At the HSE06 on r²SCAN geometries level, a Zn atom (bonded to 4 O; 3.84 Å from the defect) (the higher in coupling of 2 such) at an O vacancy (charge 0; the missing O was bonded to 4 Zn; nearest metals Zn at 1.5 Å, Zn at 1.6 Å, Zn at 1.9 Å, Zn at 2.2 Å and Zn at 3.1 Å) in amorphous Ga-Zn oxide (Ga:Zn = 1:2) (remark: such values missed their lab check; a learned potential made the glass) shows an electric quadrupole interaction constant C_Q(⁶⁷Zn) of 29.6 MHz.